Task: estimate the r2SCAN result for ZrAgZnIn (P4mm, #99).
Answer: volume 18.8 Å³ per atom

Q: What does HSE06 give for La2PtSe (R-3m, #166)?
A: The volume is 28.5 Å³ per atom.

Task: estimate the LAK result for CuPtO3 (R-3, #148).
Answer: density of states within about 0.2 eV of the Fermi level 0.816 states/eV per atom

Task: estimate the PBEsol result for rhombohedral BiAlO3 (R3c, #161).
Answer: lowest optical phonon at the zone centre (negative if imaginary) 81.43 cm⁻¹, mean electronic relative permittivity 6.205, long-wavelength refractive index (mean over directions) 2.491 and birefringence (extraordinary less ordinary index) -0.062